Simulation summary

Formula & Space group & Method & Average volume per atom [Å³/atom] \\
\hline
BaSrZr$_2$N$_4$ & R-3m & r2SCAN & 15.2 \\